Simulation summary

| crystal | space group | method | crystallographic density D_x [g/cm³] | mean nearest-neighbour (NN) spacing [Å] | lattice parameter along the a axis [Å] | b-axis length [Å] | c-axis lattice parameter [Å] | avg. NN distance at the Nb site (6 neighbors) [Å] |
|---|---|---|---|---|---|---|---|---|
| zirconium niobium carbide (Zr3NbC4) | Cmmm | r²SCAN | 6.857 | 2.303 | 6.579 | 9.291 | 3.285 | 2.284 |